DFT results

PBE0-D3(BJ)//ωB97X-D3(BJ) run on the gas-phase dissociation AlCl(OiPr) → Al(OiPr) + Cl (remark: not checked against measurements) finished: BDE(0 K) = 3.07 eV
r2SCAN-D4//ωB97X-D3(BJ) run on the gas-phase dissociation IrO2H2 → Ir(O)H2 + O (remark: not checked against measurements) finished: BDE(0 K) = 5.22 eV
ωB97M-V//ωB97X-D3(BJ) run on gas-phase dissociation TiCp(NMe2) → TiCp + NMe2 (remark: not checked against measurements; a ground state's spin is unsure) finished: BDE(0 K) = 3.67 eV
PBE0-D3(BJ)//ωB97X-D3(BJ) run on the gas-phase dissociation WCl3Br2 → WCl3Br + Br (remark: not checked against measurements) finished: BDE(0 K) = 2.14 eV
r2SCAN-D4//ωB97X-D3(BJ) run on the gas-phase dissociation SiMe3(NCO) → SiMe3 + NCO (remark: not checked against measurements) finished: BDE(0 K) = 5.15 eV
PBE0-D3(BJ)//ωB97X-D3(BJ) run on the gas-phase dissociation SnClBr2 → SnClBr + Br (remark: not checked against measurements) finished: BDE(0 K) = 1.49 eV
CCSD(T)//ωB97X-D3(BJ) run on the gas-phase dissociation BMe(OEt) → B(OEt) + CH3 (remark: not checked against measurements) finished: BDE(0 K) = 2.28 eV
PBE0-D3(BJ)//ωB97X-D3(BJ) run on gas-phase dissociation Nb(OEt)3 → Nb(OEt)2 + OEt (remark: not checked against measurements; a structure keeps a stray imaginary mode) finished: BDE(0 K) = 3.80 eV
ωB97M-V//ωB97X-D3(BJ) run on bond scission in a free SbCl3(OH2) molecule to form SbCl3 and H2O (remark: not checked against measurements) finished: BDE(0 K) = 0.31 eV
ωB97M-V//ωB97X-D3(BJ) run on the gas-phase dissociation RhH(CO)2 → RhH(CO) + CO (remark: not checked against measurements) finished: BDE(0 K) = 1.52 eV
CCSD(T)//ωB97X-D3(BJ) run on gas-phase dissociation InMe(SH) → InMe + SH (remark: not checked against measurements) finished: BDE(0 K) = 1.76 eV
r2SCAN-D4//ωB97X-D3(BJ) run on cleavage of the CN–O bond in gas-phase NCO, parent molecule: the neutral radical of the isocyanato ligand (remark: not checked against measurements) finished: BDE(0 K) = 6.22 eV
CCSD(T)//ωB97X-D3(BJ) run on gas-phase dissociation Si(NMe2)(OEt) → Si(OEt) + NMe2 (remark: not checked against measurements) finished: BDE(0 K) = 4.01 eV
PBE0-D3(BJ)//ωB97X-D3(BJ) run on the gas-phase dissociation BH(NEtMe) → BH + NEtMe (remark: not checked against measurements) finished: BDE(0 K) = 4.86 eV
r2SCAN-D4//ωB97X-D3(BJ) run on cleavage of the MoHF4–F bond in gas-phase MoHF5 (remark: not checked against measurements) finished: BDE(0 K) = 3.81 eV
CCSD(T)//ωB97X-D3(BJ) run on the gas-phase dissociation Cu(allyl) → Cu + allyl (remark: not checked against measurements) finished: BDE(0 K) = 1.95 eV